Computed values

3C-SiC [F$\bar{4}$3m, #216], $\mathrm{Li_{Si}}$ center, neutral defect with 3 unpaired electrons, concentration 1 × 10²⁰ cm⁻³ / r2SCAN + T-matrix and Boltzmann transport (remark: this method missed its lab check; leaves out scattering by the defect's spin or reorientation; may not be converged in the phonon mesh; the change in the bonds probably reaches beyond the atoms calculated) / phonon thermal conductivity at 200 K 341 W/(m K) / phonon thermal conductivity at 400 K 183 W/(m K) / phonon thermal conductivity at 600 K 130 W/(m K)